Computed values

Within HSE06 on r²SCAN geometries, an O atom (neighbours Ga at 1.82 Å (which has 3 O), Ga at 1.89 Å (4 O), In at 2.11 Å (6 O); 2.33 Å from the defect) at an O vacancy (charge +1; the missing O was bonded to 1 In, 1 Ga and 2 Zn; nearest metals Ga at 1.8 Å, Zn at 2.1 Å, In at 2.3 Å, Zn at 2.7 Å and Ga at 3.5 Å) in amorphous InGaZnO4 (cooled at 270 K/ps) (remark: a learned potential made the glass; it may ionize in a larger cell; this form is never the stable one in HSE06) is found to have a s-orbital spin population in the atom's PAW sphere of 0.008 electrons and a p-orbital spin population in the atom's PAW sphere of 0.032 electrons.